Calculated properties

a-InGaZnO4 (6.9 OH/nm²), reaction O-H* + Ru(dmbd)(CO)3 → O-Ru(CO)3(dmbd·H)* (Ru(dmbd)(CO)3 = tricarbonyl(2,3-dimethylbutadiene)ruthenium), 1.16 nm² of surface per supercell
functional: r²SCAN+rVV10
remark: one patch of a glass that a learned potential made; the slab has a lower form
newly formed H-C bond length in the product: 1.11 angstrom
newly formed Ru-O bond length in the product: 2.03 angstrom

amorphous Ta2O5 with 4.7 OH per nm², carrying the product of Mo(cht)(CO)3 → Mo(cht)(CO)2* + CO, reaction Mo(cht)(CO)2* + H2 → MoH(CO)2(cht·H)* (with further changes of bonds), 1.27 nm² cell
functional: r²SCAN+rVV10
remark: one patch of a glass that a learned potential made; other bonds change too; the slab has a lower form
newly formed H-C bond length in the product: 1.14 angstrom
newly formed Mo-H bond length in the product: 1.90 angstrom